[HSE] Cu3AgZn2Si2S8 [#5]: mean atomic volume = 19 Å³/atom
[vdW-DF2] Ni2Cu13 [P-1], (100) surface, 8.1 Å film (remark: doubtful: it includes the strain energy of another functional's geometry): γ_surf = 1.4 J m⁻²
[LDA] YRhAu2 [#123]: near-Fermi-level density of states (DOS, window half-width ≈ 0.4 eV) = 0.191 states/eV per atom
[HSE] Sc2IrPt [#65], neutral Pt monovacancy, 32-site supercell: near-Fermi-level density of states (DOS, window half-width ≈ 0.4 eV) = 0.337 states/eV per atom
[HSE] Sn3TeSe3 [#11], neutral Se monovacancy (4-fold site), pure-element reservoirs, 28-atom supercell (remark: doubtful: it includes the strain energy of another functional's geometry): E_f = 0.7 eV
[HISS+SOC] potassium hexachloroniobate(IV) (K2NbCl6) [#164], (0001) surface, 11.3 Å thick film: theoretical bandgap energy = 0.0 eV
[r²SCAN] Nb2B3 [#15]: near-Fermi-level density of states (DOS, window half-width ≈ 0.4 eV) = 0.275 states/eV per atom
[r²SCAN] Mg3Cd2Zn3O8 [Cm], neutral Mg vacancy (site 1 of 3), 32-atom cell, from the pure elements: E_f = 8.8 eV
[GGA-PBEsol] Rb2NaHgF6 [I4/m], (100) surface, 9.2 Å film: E_vac − EF = 7.1 eV
[PBEsol+D3(BJ)] ZnTe [Pmmn], (010) surface, 13.2 Å film: EA = 3.7 eV; vs measured: ZnTe (F-43m): electron affinity = 3.5 eV (300 K)
[GGA-PBEsol] Cd4Pt4Si3Ge [#6]: near-Fermi-level density of states (DOS, window half-width ≈ 0.4 eV) = 0.311 states/eV per atom, energy of mixing ΔE_mix (reference states: CdPtSi and CdPtGe, both in space group Pnma) = -0.169 meV/atom
[HSE] Cr2PdTe6, isolated sheet (remark: doubtful: the moment doesn't fit the electron count, so bands are partly filled on this k-mesh): theoretical energy separation between the highest filled and lowest empty states = 0.000 eV, maximum site-projected spin moment = 3.269 Bohr magnetons
[HSE] Eu2O2S [#164]: total magnetic moment per atom = 2.4 Bohr magnetons per atom
[LDA] chalcopyrite cadmium germanium arsenide, substitutional Se impurity at the Ge site, dopant: Se, 12.5%: theoretical energy separation between the highest filled and lowest empty states = 0.015 eV
[GGA-PBEsol] La2Ni2O5 [#84], (101) surface, 8.3 Å thick film (remark: doubtful: the cell isn't fully relaxed): E_vac − E_VBM = 4.2 eV
[WC+SOC] Sc4ZrPd5 [#123]: near-Fermi-level density of states (DOS, window half-width ≈ 0.4 eV) = 0.801 states/eV per atom
[optB88-vdW] L12 TaRh3 [#221], substitutional Nb impurity at the Rh site, 1 out of 24 (remark: doubtful: it includes the strain energy of another functional's geometry): substitution energy E_sub = 0.9 eV
[GGA-PBEsol] Ru3Ga2Al [#65]: Debye temperature (elastic) = 467.8 K
[MS1] HfGe2Si3N8 [#12], substitutional In impurity at the Si site (6-fold site), 1 out of 6 (remark: doubtful: it includes the strain energy of another functional's geometry): substitution energy E_sub = 4.5 eV
[rVV10] MoVS3Te [#156]: near-Fermi-level density of states (DOS, window half-width ≈ 0.4 eV) = 0.342 states/eV per atom, electron spin polarization in an energy window around EF = -32.63 %, Hill shear modulus = 28.15 GPa, Hill Young's modulus EH = 71.35 GPa, C11 = 161.0 GPa, C12 = 46.77 GPa
[HSE] CaAu3Zn3 [P63/m] (remark: doubtful): near-Fermi-level density of states (DOS, window half-width ≈ 0.4 eV) = 0.207 states/eV per atom
[SOGGA] In2Al6As3Sb5 [#160], neutral antisite As on the Sb sublattice (site 3 of 5), pure-element reservoirs, 48-atom supercell (remark: doubtful: it includes the strain energy of another functional's geometry): E_f = -0.4 eV
[HSEsol+SOC] Cs2GeF2Cl4 [#139], (100) surface, 10.5 Å thick film: theoretical direct band gap = 4.573 eV
[GGA-PBEsol] SrAgAlGa5 [#99] (remark: doubtful: the cell and its end members may not have kept one structure): energy of mixing ΔE_mix (reference states: SrAgAl6 and SrAgGa6, both in space group P4/mmm) = 14.83 meV/atom
[r2SCAN+rVV10] IrRhCoAl3 [#99], (110) surface, 6.2 Å thick film: γ_surf = 2.5 J m⁻²
[r2SCAN+rVV10] MnRh2S4 [#141]: maximum site-projected spin moment = 4.140 Bohr magnetons
[r²SCAN] trinickel silicide (Ni3Si) [#139], neutral Ni monovacancy (site 1 of 3), 32-site supercell: near-Fermi-level density of states (DOS, window half-width ≈ 0.4 eV) = 0.880 states/eV per atom
[SCAN] Zr4Ag3Pd5Sn4 [#215]: near-Fermi-level density of states (DOS, window half-width ≈ 0.4 eV) = 0.307 states/eV per atom
[HISS] SrCuO4 [#2]: theoretical bandgap energy = 2.6 eV
[GGA-PBEsol] inverse Heusler Mn2CoAl (remark: doubtful): maximum site-projected spin moment = 2.420 Bohr magnetons
[GGA-PBEsol] tetragonal cesium superoxide [#139], (001) surface, 17.9 Å thick film: near-Fermi-level density of states (DOS, window half-width ≈ 0.2 eV) = 2.254 states/eV per atom
[optB88-vdW] La2Ni3RhGe4 [C222], Al substituting for Ge (site 1 of 3), 1 in 12: near-Fermi-level density of states (DOS, window half-width ≈ 0.4 eV) = 0.650 states/eV per atom